First-principles data

Compound & Space group & System & Theory & Remark & Result \\
\hline
bare cubic TaN(100), distorted & - & surface Ta atom (bonded to 5 N, and to Cl of the adsorbate; 0.5 Å below the adsorbate-free surface's top heavy atom; one of 2 alike) beside reacted SOCl2 (split into OS (on Ta) and 2 × Cl (on Ta)), coverage 0.65 per nm² & r2SCAN on r2SCAN+rVV10 geometries & the thin slab distorts; the surface is metastable, as it has a lower form; other products may be lower & ground-state Bader charge of Ta 2.06 e; Bader charge on Ta in the core-hole state, including the charge of the hole 1.56 e; spread of the Ta 4f7/2 initial-state shifts across like atoms (highest minus lowest) 0.09 eV \\
Ru & No. 194 & cleavage fracture on a (0001) plane decorated with Ta_Ru substitutional defects, Γ_Ta = 3.95 nm⁻² (1 per 4 primitive 2D cells), cell charge q = 0, cut between atomic planes spaced by 2.13 Å, post-cleavage state with Ta on the geometry-optimized surface & DFT-r2SCAN & - & q$_{Bader}$(Ta) 1.23 e; shortest Ta-Ru interatomic distance 2.66 Å; Ta height above the topmost host atom 0.06 Å \\
clean Ta(110) surface & - & surface Ta atom (bonded to 10 Ta, and to Hf of the adsorbate; 0.1 Å below the adsorbate-free surface's top heavy atom) beside the adsorbed product of the step Hf(NMe2)4 → Hf(NMe2)3* + NMe2*, adsorbed at an areal density of 0.81/nm² & r2SCAN on r2SCAN+rVV10 geometries & the product may have lower forms & ground-state Bader charge of Ta -0.35 e; Bader charge on Ta in the core-hole state, including the charge of the hole -1.13 e \\
Re & P63/mmc & Ta on Re's site at the I2 stacking fault on (0001) & DFT-r2SCAN & - & net atomic charge of Ta from Bader analysis, site nearest the fault plane 1.23 e; distance between tantalum and its closest atom, for Ta on the site nearest the fault plane 2.789 Å; tantalum Bader net charge away from the fault (bulk-like site) 1.24 e; d$_{NN}$(Ta) far from the fault 2.794 Å; V$_{rel}$ (far from the fault) 3.6 Å3 \\
RhAl & No. 221 & tantalum atom occupying a rhodium lattice site & DFT-r2SCAN & - & q$_{Bader}$(Ta) -0.87 e; atomic magnetic moment of tantalum 1.08 Bohr magnetons; defect relaxation volume 7.5 Å3; shortest Ta-Al interatomic distance 2.65 Å; shortest Ta-Rh interatomic distance 3.00 Å \\